Simulation summary

r2SCAN on r2SCAN+rVV10 geometries run on MoSe2 (2H polytype, P63/mmc) containing 6.7×10²⁰ Mn atoms per cm³ on 4.17% of its Mo lattice sites, bulk layered crystal, periodic neutral dopants, undoped r2SCAN+rVV10 lattice, site symmetry mm2, no SOC (remark: not checked against measurements; another form is close in energy, and other methods may prefer it) finished: shift on doping of the fourth-lowest level into which the conduction band edge splits (majority spin) = 0.111 eV, spectral weight of the fourth-lowest level into which the conduction band edge splits (majority spin) = 19 %, shift on doping of the fifth-lowest level into which the conduction band edge splits (majority spin) = 0.246 eV, spectral weight of the fifth-lowest level into which the conduction band edge splits (majority spin) = 13 %
harmonic transition-state theory on r2SCAN+rVV10//rev-vdW-DF2 run on reaction Al(acac)I2* → Al(acac)I* + I* on Al-terminated NiAl(100), acac: acetylacetonate (remark: the same calculation in rev-vdW-DF2 missed its lab check on barriers; the barrier may be too low, as DFT didn't follow the whole path) finished: lg(k_fwd/s⁻¹) at 200 °C = 8.4, lg(k_fwd/s⁻¹) at 300 °C = 9.0, lg(k_fwd/s⁻¹) at 400 °C = 9.3, log10 of the reverse reaction rate per site in s⁻¹ at unit coverages and 300 °C = 5.4, log10 of the reaction probability per incident gas molecule at 300 °C = 0.0
HISS run on interstitial O near the interface of amorphous La2O3 on amorphous SiO2, 4.4 Å into the amorphous La2O3 from interface 1, bonded to 2 La + 1 Si at charge +2, bonded to 2 La + 1 Si at charge -2 (remark: one site in one model; the defect moves or rebonds away from this site; its depth differs with its charge; the same calculation in HSE06 missed its lab check) finished: thermodynamic charge-state transition energy (+2/0) measured from the valence band top of amorphous La2O3 = 1.76 eV
optB88-vdW//rev-vdW-DF2 run on elementary step HCOOH* → CHOH* + O* on CO-covered Mo(321) with 9.0 preadsorbed CO per nm², cell cross-section 1.11 nm^2 (remark: the same calculation in rev-vdW-DF2 missed its lab check on clean surfaces' barriers; the surface itself rearranges; the layer has a lower arrangement that the search missed; the barrier may be too high, as the path starts above the reactants' lowest state; the layer rearranges into a higher form than its reference, and a lower one may exist; the search may have missed a lower arrangement of the layer) finished: activation energy (Ea) relative to the adsorbed reactant state = 0.34 eV
hybrid DFT (HSE06) run on germanium, V_{Ge}-B_{Ge}, total spin moment of 0 μB in the -1 charge state and 1 μB in the -2 charge state (remark: the spin is unsure; the pair isn't bound at some charges; depends on the cell's size; such values missed their lab check) finished: emission FWHM at 0 K for electron capture in charge state -1 = 0.08 eV, photoluminescence linewidth at 0 K for recombination of a valence-band hole with the defect in charge state -2 = 0.04 eV
DFT (PBEsol) run on low-cristobalite SiO2(101) (single-silanol coverage: 4.9 nm⁻²), band of the O-H stretch of OH bonded to Si and Zr (one mode per cell) at the reacting site before the step Zr-O-H* + HfCl4 → Zr-O-HfCl3* + HCl (earlier: ZrCl4 binds at O-H and loses Cl as HCl, then H2O replaces the grafted group's Cl with OH, releasing HCl (three times)), supercell cross-section 1.6 nm² finished: mean internuclear distance r of the bonds taking part in the stretch = 0.982 Å
HSE06 on r2SCAN+rVV10 geometries run on antipolar orthorhombic (Pbca) ZrO2 with Sc on 6.25% of the cation sites and Mo on 3.12% of the cation sites, stress-free, one quasi-random Zr29Sc2MoO64 cell (remark: not checked against measurements) finished: top of the occupied states relative to that of the polar Pca2_1 phase, anion-aligned = -0.13 eV, CBM position referenced to the CBM of the polar Pca21 phase, using anion alignment = -0.10 eV
DFT (r2SCAN) run on a Si vacancy with added 4 H near the interface of pseudomorphic Si0.75Ge0.25 on Si(001), 3.4 Å into the Si from interface 1 (remark: one site in one model; a nearby site is lower; a lower state of another sort isn't counted; not checked against measurements) finished: binding energy against dissociation into 4 free H atoms (positive = bound), with charge 0 conserved = 12.26 eV, energy gained on binding 4 isolated hydrogen atoms, Fermi level at the VBM of Si0.75Ge0.25 = 12.26 eV
rev-vdW-DF2 run on splitting of surface-bound SiHCH3 into surface-bound SiCH3 and one hydrogen adatom on the silicon/titanium-terminated (131) face of C54 TiSi2 (a-axis shortest, c-axis longest) finished: Si-H bond length in the transition state (breaking bond) = 2.17 Å, magnitude of the imaginary frequency at the transition state in the rigid-slab approximation = 582 cm⁻¹, q_Bader(ads) at the TS = -0.52 e, ZPE correction to Ea,fwd = -0.07 eV
DD-r2SCAN run on silicon, As_{Si}-As_{Si}, total spin moment of 1 μB in the +1 charge state and 0 μB in the 0 charge state (remark: it has rearranged away from the named sites; the pair isn't bound at some charges; one vibration describes it poorly; such values missed their lab check) finished: electron–phonon coupling strength (Huang–Rhys factor) in charge state +1, from the geometry of charge state 0 = 50, effective phonon energy ħΩ in charge state +1, along the +1/0 configuration coordinate = 15 meV, electron–phonon coupling strength (Huang–Rhys factor) in charge state 0, from the geometry of charge state +1 = 7.2, effective phonon energy ħΩ in charge state 0, along the +1/0 configuration coordinate = 11 meV
r2SCAN+rVV10//rev-vdW-DF2 run on elementary step RuO4* → RuO3* + O* on CO-covered Ru(10-15) with 8.9 preadsorbed CO per nm², cell cross-section 1.35 nm^2 (remark: the same calculation in rev-vdW-DF2 missed its lab check on clean surfaces' barriers; the barrier may be too high, as the path starts above the reactants' lowest state; the layer rearranges into a higher form than its reference, and a lower one may exist; the search may have missed a lower arrangement of the layer; the saddle is mainly another motion than the bond's breaking) finished: Ea,app (from the gas-phase reactant) = -4.94 eV, ΔEa,app (covered − clean), with gas-phase reference states = 2.31 eV
DFT (r2SCAN) run on monoclinic IGZO in P2/m, O_{i}-W_{In}, cation-ordered structure, In site coordinated by 6 O, average distance 2.19 Å, total magnetic moment 1 μB for q = +2 and 0 μB for q = +1, metastable configuration for q = +2 (remark: one charge is never the lowest (negative U); one charge would lose its carrier to a band; from an extrapolated curve; such barriers missed their lab check, and real ones can be far lower) finished: Marcus activation energy for electron capture by the defect in charge state +2 = 0.20 eV, activation barrier for capture of a hole at charge +1, Marcus model = 0.49 eV
optB86b-vdW on r2SCAN geometries run on cubic platinum dialuminide in Fm-3m, vacancy-assisted Hf migration, substitutional on the Al site, paired with V_Al (remark: not checked against measurements) finished: impurity–vacancy binding energy (positive if attractive) = 0.18 eV
rev-vdW-DF2 run on reaction Zn(C2H5)2* → Zn(C2H5)* + C2H5* on Ir(111) precovered with 2.5 Me-amd per nm², 1.61 nm² cell, Me-amd: N,N'-dimethylacetamidinate (remark: the saddle is mainly another motion than the bond's breaking) finished: Zn-C bond length in the transition state (breaking bond) = 2.11 Å, magnitude of the imaginary frequency at the transition state in the rigid-slab approximation = 27 cm⁻¹, q_Bader(ads) at the TS = 0.04 e, ZPE correction to Ea,fwd = -0.01 eV
DFT (r2SCAN) run on amorphous In-Ga-Zn-O (In:Ga:Zn = 10:1:1), In atom (bonded to 5 O; 2.48 Å from the defect) at an O vacancy holding one H (charge -1; as H on metal; the missing O was bonded to 4 In; nearest metals In at 2.0 Å, In at 2.0 Å, In at 2.5 Å, In at 2.5 Å and Zn at 3.4 Å) (remark: not checked against measurements; a learned potential made the glass; it may ionize in a larger cell; metals trap two of the electrons, and in HSE06 such forms are almost never as stable as charge +1; without the cell's charged background, about 0.2 eV higher per unit of positive charge; with the core hole its sign may differ) finished: In 1s BE shift (initial state only) vs. mean In BE of the defect-free film = 0.24 eV, ΔEB(In 1s, initial state) with respect to the same site in the defect-free cell = 0.21 eV
HSE06 on r2SCAN geometries run on a-InGaO (In:Ga = 3:1), O atom (bonded to 1 In and 3 Ga; 3.37 Å from the defect) at an O vacancy holding one H (charge +1; as H on metal; the missing O was bonded to 3 In and 1 Ga; nearest metals In at 2.0 Å, In at 2.1 Å, Ga at 2.1 Å, In at 2.7 Å and Ga at 3.7 Å) (remark: such values missed their lab check; a learned potential made the glass) finished: ¹⁷O quadrupole coupling constant (C_Q) = 3.28 MHz